Simulation summary

compound	space group	case	functional	remark	W_sep(with F) − W_sep(pure) per F atom for rigid cleavage [eV]	critical stress σc for rigid cleavage, estimated at the r²SCAN peak-stress opening [GPa]	relative change in cohesive strength vs. the pure crystal (estimated at the r2SCAN peak-stress separation) [%]
MoSi2	I4/mmm	decohesion at a (001) layer of fluorine atoms substituting for silicon, C11b structure, F sheet of 2.44 nm⁻² or 1 per 4 primitive surface cells, uncharged cell, fracture plane between atomic layers spaced 1.33 Å, Si outermost on each face	RPBE on rescaled r2SCAN geometries	not checked against measurements	-2.31	27.2	-15.6
Mo	Im-3m	cleavage fracture along a (100) sheet of F_i defects, 2.52 F atoms/nm² (1 per 4 primitive surface cells), charge-neutral supercell, cleaved between atomic layers 1.58 Å apart	RPBE on rescaled r2SCAN geometries	not checked against measurements; may be of another magnetic state	-5.54	25.6	-31.0